Computed values

Within r2SCAN, tetragonal Pt9InAl2 (P4/mmm, no. 123) is found to have a platinum 5d occupation number per atom of 9.0, an occupied Pt 5d band center relative to the Fermi level of -3.45 eV, an indium 5s occupation number per atom of 1.2, an occupied In 5s band center relative to the Fermi level of -6.20 eV, an indium 5p occupation number per atom of 2.1 and an occupied In 5p band center relative to the Fermi level of -4.73 eV.
Ru2HfGa (P4/mmm) was studied in r2SCAN, where its gallium 4p occupation number per atom equals 2.2 and its occupied Ga 4p band center relative to the Fermi level equals -3.27 eV.
Within r2SCAN+rVV10, triclinic C12H18ClIrO (P-1, no. 2) is found to have an oxygen 2p occupation number per atom of 4.5, an occupied O 2p band centre relative to the VBM of -6.34 eV, a chlorine 3p occupation number per atom of 5.5 and an occupied Cl 3p band centre relative to the VBM of -2.10 eV.
triclinic C13H13N5O (P-1, no. 2) was studied in r2SCAN+rVV10, where its carbon 2p occupation number per atom equals 2.7, its occupied C 2p band centre relative to the VBM equals -5.36 eV, its hydrogen 1s occupation number per atom equals 0.7, its occupied H 1s band centre relative to the VBM equals -6.13 eV, its oxygen 2p occupation number per atom equals 4.1 and its occupied O 2p band centre relative to the VBM equals -4.58 eV.
Within r2SCAN, SrZn(SO4)2 (R-3) is found to have a zinc 3d occupation number per atom of 10, an occupied Zn 3d band centre relative to the VBM of -3.64 eV, a sulfur 3p occupation number per atom of 1.2, an occupied S 3p band centre relative to the VBM of -6.07 eV, an oxygen 2p occupation number per atom of 5.0 and an occupied O 2p band centre relative to the VBM of -2.85 eV.
Within r2SCAN, monoclinic Sc2Nb4Zn3C3 (C2/c, no. 15) is found to have a scandium 3d occupation number per atom of 1.8, an occupied Sc 3d band center relative to the Fermi level of -2.17 eV, a niobium 4d occupation number per atom of 4.3, an occupied Nb 4d band center relative to the Fermi level of -2.81 eV, a zinc 3d occupation number per atom of 9.9 and an occupied Zn 3d band center relative to the Fermi level of -7.02 eV.
Fe2IrB (Cmcm) was studied in r2SCAN, where its iron 3d occupation number per atom equals 6.7, its occupied Fe 3d band center relative to the Fermi level equals -3.08 eV, its iridium 5d occupation number per atom equals 7.9, its occupied Ir 5d band center relative to the Fermi level equals -3.85 eV, its boron 2p occupation number per atom equals 2.8 and its occupied B 2p band center relative to the Fermi level equals -5.18 eV.
tetragonal CaPuV2O8 (I-4m2, no. 119) was studied in r2SCAN+U, where its plutonium 6d occupation number per atom equals 1.3, its occupied Pu 6d band centre relative to the VBM equals -3.07 eV, its plutonium 5f occupation number per atom equals 4.6, its occupied Pu 5f band centre relative to the VBM equals -1.23 eV, its vanadium 3d occupation number per atom equals 2.9 and its occupied V 3d band centre relative to the VBM equals -3.10 eV.